DFT results

We ran r2SCAN+rVV10 on neutral molybdenum on the sulfur site (site 5 of 8) in TaWMo₂S₈ (Pm) (simulation box of 24 atoms) and found that its density of states within about 0.4 eV of the Fermi level is 0.254 states/eV per atom.
We ran r2SCAN+SOC on a substitutional antimony impurity at the tin site in Sc₃Pd₂NiSn₃ (P31m) (1 out of 9) and found that its density of states within about 0.4 eV of the Fermi level is 0.369 states/eV per atom.
When platinum at a substitutional site (14-fold site) in omega-phase titanium (1 out of 36) is calculated with HSE12, the density of states within about 0.4 eV of the Fermi level is 0.495 states/eV per atom.
We ran PBEsol on a neutral aluminum interstitial in Ca₄Al₃Si (Pmm2) (simulation box of 32 atoms) and found that its density of states within about 0.4 eV of the Fermi level is 0.573 states/eV per atom.
We ran HSE06 on a substitutional vanadium impurity at the tungsten site in WSi₄C₅ (R3m) (1 out of 4) and found that its density of states within about 0.4 eV of the Fermi level is 0.146 states/eV per atom.
We ran MS-B86bl on NaLiFe₂P₂ (P4mm) and found that its density of states within about 0.4 eV of the Fermi level is 0.541 states/eV per atom.
We ran PBEsol on Fe substituting for Cu in TiCu2Al (P63/mmc) (1 in 16) (remark: doubtful: the average over energy may be far from the value at the Fermi level itself, and can even change the other way) and found that its density of states within about 0.4 eV of the Fermi level is 0.493 states/eV per atom.
When a substitutional gallium impurity at the tin site (next to 4 Ag, 2 Cu and 8 Ni) in Ni₈AgCu₃Sn₄ (P4/mmm) (1 out of 8) is calculated with SOGGA, the density of states within about 0.4 eV of the Fermi level is 0.582 states/eV per atom.
We ran vdW-DF on a neutral calcium vacancy (site 2 of 2) in Ca₂IrB (R3m) (simulation box of 28 atoms) and found that its density of states within about 0.4 eV of the Fermi level is 0.579 states/eV per atom.
We ran PBEsol on a neutral Al vacancy (5-fold site) in LaAg2Al2 (P4/nmm) (40-atom cell) and found that its density of states within about 0.4 eV of the Fermi level is 0.629 states/eV per atom.
When neutral scandium on the magnesium site in Mg₂ScAu₄Al (R3̄m) (simulation box of 32 atoms) is calculated with HSE06, the density of states within about 0.4 eV of the Fermi level is 0.300 states/eV per atom.
When a substitutional germanium impurity at the indium site (site 1 of 2) in Pt₁₂PdIn₃ (P4/mmm) (1 out of 6) is calculated with r2SCAN+D3(BJ), the density of states within about 0.4 eV of the Fermi level is 0.782 states/eV per atom.
When Ca₂ZnNAs (P4/mmm) is calculated with r2SCAN, the density of states within about 0.4 eV of the Fermi level is 0.090 states/eV per atom.
When a substitutional lead impurity at the chromium site (next to 2 Br and 4 Te) in a sheet of Cr₂Te₂BrI (1 out of 12) is calculated with HSE06, the density of states within about 0.4 eV of the Fermi level is 0.143 states/eV per atom, the spin polarisation near the Fermi level is 17.40 %, the net spin moment of the cell is 33.31 μB and the largest spin moment on one atom is 3.398 μB.
When a neutral copper vacancy in Mo₃Ir₂Cu₃ (R32) (simulation box of 32 atoms) is calculated with SOGGA, the density of states within about 0.4 eV of the Fermi level is 0.700 states/eV per atom.
We ran MS-B86bl on Zr₂TaMoC₄ (P1) and found that its density of states within about 0.4 eV of the Fermi level is 0.359 states/eV per atom.
We ran PBEsol+U on Ba₃Fe₂InO₉ (P3̄m1) and found that its density of states within about 0.4 eV of the Fermi level is 0.475 states/eV per atom, its spin polarisation near the Fermi level is 22.79 % and its largest spin moment on one atom is 3.590 μB.
We ran HSE06 on W₂MoAl (P4₂/mmc) and found that its density of states within about 0.4 eV of the Fermi level is 0.334 states/eV per atom.
When neutral iridium on the antimony site (4-fold site) in Sr₂IrRh₄Sb₃ (P4̄m2) (simulation box of 30 atoms) is calculated with HSE06, the density of states within about 0.4 eV of the Fermi level is 0.565 states/eV per atom.
We ran TM on neutral platinum on the palladium site in MgTiPtPd (F4̄3m) (simulation box of 32 atoms) and found that its density of states within about 0.4 eV of the Fermi level is 0.753 states/eV per atom.
When MgZn5B2N6 (I4/mmm) is calculated with r2SCAN, the density of states within about 0.4 eV of the Fermi level is 0.037 states/eV per atom and the energy of mixing from Mg3BN3 and Zn3BN3 in the P4/mmm structure is -15.24 meV/atom.
When a substitutional copper impurity at the manganese site in CrMn₂Pt (P4/mmm) (x_Cu = 12.5%) is calculated with PBEsol (remark: doubtful), the density of states within about 0.4 eV of the Fermi level is 0.729 states/eV per atom, the spin polarisation near the Fermi level is -31.67 %, the net spin moment of the cell is 9.743 μB and the largest spin moment on one atom is 2.892 μB.
When Hf6Fe5Ni (Immm) is calculated with HISS, the density of states within about 0.4 eV of the Fermi level is 0.356 states/eV per atom.
When Ga substituting for Si in CaPd2GeSi (I4mm) (1 in 5) is calculated with r2SCAN+SOC, the density of states within about 0.4 eV of the Fermi level is 0.491 states/eV per atom.